amorphous InGaZnO₄ with a low mass density of 5.53 g cm⁻³, O atom (bonded to 1 In and 2 Ga; 2.11 Å from the defect) at interstitial H (charge +1; as a hydroxyl; nearest metals In at 2.6 Å, In at 2.6 Å, Zn at 2.8 Å, Ga at 3.0 Å and Ga at 3.0 Å) by r2SCAN meta-GGA (remark: such values missed their lab check; a learned potential made the glass) => ¹⁷O quadrupolar coupling constant C_Q 4.37 MHz, electric field gradient asymmetry parameter 0.09
Ir deposition on an Ir(111) substrate by thermal ALD with sequential exposures to IrF₆ and then H₂, doses: 10 Pa for 2 s then 100 Pa for 10 s, with 5 s purges by a mean-field microkinetic model on RPBE//rev-vdW-DF2 (worse than guessing on published processes) (remark: this model missed its lab check; no growth of Ir; that may be false, as this functional puts deposition too far uphill) => net growth per cycle (GPC) of Ir at 100 °C 0.00 atoms/nm², net growth per cycle (GPC) of Ir at 200 °C 0.00 atoms/nm², net growth per cycle (GPC) of Ir at 300 °C 0.00 atoms/nm²
a-Si₃N₄ with 4.3 NH₂/nm² and 4.3 NH/nm², reaction N-H* + MoO2Cl2 → N-MoO2Cl* + HCl at a full inhibitor layer of HCOOH (bound by HCOOH + NH2* → CHO2* + NH3; 4.3 per nm²), less one molecule per cell,, 1.16 nm² supercell, gas pressure 10 Pa by transition-state theory on ωB97M-V//r²SCAN+rVV10 (remark: not checked against measurements; its edge-sharing tetrahedra may be unusually reactive; one patch of a glass that a learned potential made; the slab has a lower form; with estimated vibrations) => Arrhenius activation energy for reaction from the adsorbed state (400 °C) 1.46 eV, log10 of the rate constant from the adsorbed state in s⁻¹ at 400 °C 2.3, log10 of the backward rate constant (s⁻¹) at 400 °C 6.7, Arrhenius activation energy for desorption of the gaseous product at 400 °C 0.41 eV, log10 k_des (k_des in s⁻¹) for the gaseous product at 400 °C 11.6, log10 of the probability of reaction per gas-surface collision at 400 °C -5.3
bare Rh(111), N atom (in C8H24N4Ta; bonded to 2 C and Ta; N-C 1.44 to 1.46 Å, N-Ta 2.04 Å) of reacted Ta(NMe2)5 (split into C8H24N4Ta (on Rh) and C2H6N (on Rh)), coverage 1.01 per nm² by r²SCAN ΔSCF on r²SCAN+rVV10 geometries (remark: its lab check passed, but had no case like this; other products may be lower) => EB(N 1s) (EF = 0, calibrated to one experimental line) 397.93 eV